At the r2SCAN level, tantalum iridium tin antimonide (Ta4Ir4Sn3Sb) (space group P-43m) shows a computed band gap of 0.00 eV. At the HSE06, intrinsic part, bands filled at 300 K level, HfBi intermetallic (space group P2_13) shows a spin Hall conductivity in HSE06 of -775 ħ/e S/cm and a spin Hall conductivity in HSE06 with the spin along its own flow of 146 ħ/e S/cm. According to r2SCAN, scandium titanium boride (ScTiB4) (space group P6/mmm) has a volume of 9.2 Å³ per atom. At the a learned potential, Reuss's bound at 300 K, on a structure that the potential relaxed and DFT didn't level, molybdenum ruthenium aluminum boride (Mo2RuAl4B2) (space group Pmmn) shows a Reuss bulk modulus at 300 K by a learned potential of 194.8 GPa.